Compound, Symmetry, Case, Functional, Remark, Result
α-cristobalite SiO2(101) with 4.9 OCH3 per nm², -, "recoil ejection of O(CH3) from the surface, kick along the outward normal to the group O(CH3) as a whole, which has 1 O-Si bond to the surface and whose O lies 1.83 Å below the highest atom, 1.63 nm² cell at 0 K", r²SCAN molecular dynamics, not checked against measurements; the threshold for a recoil of one of its atoms alone could be quite different, min. recoil energy required for ejection 7.04 eV; ratio of threshold recoil energy to frozen-atom removal energy 1.30
the reaction AlH(Cp)* → Al(Cp)* + H* on Al/Co-terminated CoAl(110), -, -, r²SCAN+rVV10//rev-vdW-DF2, this method puts whole depositions too far uphill; the slab's lower magnetic state isn't used, ΔrE for separately adsorbed species -0.24 eV
AlI3* on Mo(111), -, -, detailed balance with unit sticking on r²SCAN+rVV10//rev-vdW-DF2, the same calculation in rev-vdW-DF2 missed its lab check on binding energies, log10(kd/s⁻¹) for desorption at 200 °C -36.2; log10(kd/s⁻¹) for desorption at 300 °C -26.9; log10(kd/s⁻¹) for desorption at 400 °C -20.4
Σ17 (334)[1-10] symmetric tilt grain boundary in CsCl-type RhAl, -, -, LAK + Landauer transport, the same calculation in r2SCAN missed its lab check on pure metals' clean boundaries; a lower structure may exist, "resistance–area product (RA) 3.43 fΩ m²; ⟨R⟩, average electron reflection probability 58.2 %; area-normalized Landauer conductance 0.1697 ×10¹⁵ S/m²"
"gaseous (benzene)(1,3-cyclohexadiene)ruthenium (Ru(C6H6)(chd))", -, "C atom (bonded to H, 2 C and Ru; C-C 1.41 to 1.42 Å, C-Ru 2.24 Å; one of 6 alike), isolated molecule", r²SCAN on r²SCAN+rVV10 geometries, -, net Bader charge of the carbon atom in the ground state -0.17 e; Bader charge of C with the core hole (hole charge included) -1.25 e; full span of initial-state C 1s XPS shifts within the set of like atoms (highest − lowest) 0.17 eV
amorphous InGaZnO4, -, metal with the most spin at an O vacancy (charge +1), LAK on r²SCAN geometries, not checked against measurements; a learned potential made the glass; the isotropic part lacks core polarization; such forms are almost never the stable ones; some sites may ionize in a larger cell, isotropic ⁶⁷Zn hyperfine coupling (mean over 4 sites where that is Zn) 435 MHz; isotropic ⁶⁷Zn hyperfine coupling (lowest of 4 sites where that is Zn) 315 MHz; isotropic ⁶⁷Zn hyperfine coupling (highest of 4 sites where that is Zn) 721 MHz; scatter (1σ) of the isotropic ⁶⁷Zn hyperfine coupling (over 4 sites where that is Zn) 192 MHz
diffusion of the pair of substitutional Ge and a vacancy on Si sites in bulk diamond-cubic Si, -, charge 0, GGA-PBEsol, not checked against measurements, migration activation energy 0.34 eV
C, Fd-3m, Cl on C's site, HSE, -, "nearest-neighbor Cl-C distance (charge state -1) 1.71 Å; Cl off-site displacement, q = -1 0.42 Å; nearest-neighbor Cl-C distance (charge state -2) 1.71 Å; Cl off-site displacement, q = -2 0.47 Å"
silicon-rich hydrogenated amorphous silicon nitride (SiN:H) with 13% H (modelled as Si52N56H16), -, "reaction Si-N + HF → Si-F + H-N of one molecule with one Si-N bond, at one 1.71 Å bond picked as typical, with the attacked Si bonded to 1 H and 3 N, and the leaving N to 3 Si at angles of 115° and 118° to the bond", r²SCAN+rVV10, this method missed its lab check on reaction energies; the glass is a bond-switching model; the attacked bond doesn't fully break, Gibbs free energy of reaction at 25 °C with each gas at 1 bar 1.32 eV; Gibbs free energy of reaction at 400 °C with each gas at 1 bar 1.93 eV; Gibbs free energy of reaction at 900 °C with each gas at 1 bar 2.72 eV
perovskite-type SrTiO3 in which cerium replaces 1 of the titanium atoms in 8 formula units, -, "stress-free, space group R3, pseudocubic axes a ≤ b ≤ c", GGA-PBEsol, not checked against measurements; omits the quantum motion that keeps real SrTiO3 non-polar; includes local shifts around the defects, average Ti polar off-centering along a 0.106 Å; mean Ti polar displacement along the b axis 0.106 Å; average c-axis polar displacement of titanium atoms 0.106 Å
gaseous TiCl3(NC4H8), -, NC4H8: pyrrolidino, PBE0-D3(BJ), -, shortest center-to-ligand Ti-Cl distance 2.192 Å; upper end of the range of central Ti to ligand Cl distances 2.208 Å; distance from the central Ti to the ligand N atom 1.820 Å; IAO charge on the central Ti 1.23 e; QTAIM atomic charge q(Ti) at the central atom 2.06 e
H adsorbed on free-standing single-layer InSe, -, -, HSE, the same atoms are lower as another defect; such values missed their lab check, (+1/0) CTL above the VBM 1.77 eV; (+1/0) CTL below the CBM 0.49 eV; position of the +1/0 defect transition level relative to E_vac -4.66 eV; (0/-1) CTL above the VBM 1.84 eV; (0/-1) CTL below the CBM 0.42 eV; position of the 0/-1 defect transition level relative to E_vac -4.59 eV